* Cu2CdGeTe2Se2 in C2, No. 5: r2SCAN E_f -0.31 eV/atom
* CaInN in P4/nmm, No. 129: r2SCAN E_f -0.69 eV/atom
* AgCuCdSiSe4 in Pc, No. 7: r2SCAN+rVV10 E_f -0.44 eV/atom
* Li2FeI4 in Pnma, No. 62: r2SCAN+rVV10 E_f -0.89 eV/atom
* La5GaSn2 in I4/mcm, No. 140: r2SCAN E_f -0.74 eV/atom
* Cs3K in P63/mmc, No. 194: r2SCAN+rVV10 E_f 0.00 eV/atom
* Na6PdSn2 in R-3m, No. 166: LDA E_f -0.19 eV/atom
* Sn8Ge15RuO48 in P1, No. 1: r2SCAN E_f -1.70 eV/atom
* BiMg2O4 in Fd-3m, No. 227: r2SCAN E_f -2.11 eV/atom
* Rb2PdSe2 in Immm, No. 71: r2SCAN E_f -1.05 eV/atom
* SrAu2SnSe4 in I222, No. 23: HSE06+D3 E_f -0.72 eV/atom
* Sr6GaN5 in P63/mcm, No. 193: HSE06 E_f -0.57 eV/atom
* Ho2MgSi2 in P4/mbm, No. 127: r2SCAN E_f -0.78 eV/atom
* BaPt5 in P6/mmm: HSE06 E_f -0.54 eV/atom
* ThCu4Au in F-43m, No. 216: r2SCAN E_f -0.30 eV/atom
* HoVO3 in Pnma, No. 62: HSE06 E_f -3.30 eV/atom
* SrPd2Al in Pnma, No. 62: r2SCAN E_f -0.72 eV/atom
* Cu2GeTeS2 in Imm2, No. 44: r2SCAN+rVV10 E_f -0.30 eV/atom
* Mg4MnO5 in Immm, No. 71: HSE06 E_f -2.60 eV/atom
* SrPd5 in P6/mmm, No. 191: r2SCAN E_f -0.38 eV/atom
* ThRu3Si2 in P6/mmm, No. 191: r2SCAN+rVV10 E_f -0.77 eV/atom
* Ni14Pt2Si16C in P1, no spin: r2SCAN E_f -0.38 eV/atom
* Rb4Ca3F10 in I4/mmm, No. 139: r2SCAN E_f -3.63 eV/atom
* TlNiS in I41/a, No. 88: LDA E_f -0.33 eV/atom
* Sr3CrN3 in P63/m, No. 176: r2SCAN E_f -0.98 eV/atom
* SrW4O12 in Im-3m, No. 229: PBEsol E_f -2.39 eV/atom
* NdMgCu4 in F-43m, No. 216: r2SCAN E_f -0.18 eV/atom
* Mg2HgCdS4 in Pmn21, No. 31: r2SCAN+rVV10 E_f -1.06 eV/atom
* SiO2 in I-42d: r2SCAN E_f -3.01 eV/atom [lab value: SiO2 (α quartz, P3121): formation enthalpy -3.15 eV/atom (298.15 K)]
* CdAlSbS in Pca21, No. 29: r2SCAN E_f -0.57 eV/atom
* Cu2CdSnTe4 in I-42m: r2SCAN E_f -0.27 eV/atom
* Mn3FeCo4 in P4/mmm: OFR2 E_f -0.12 eV/atom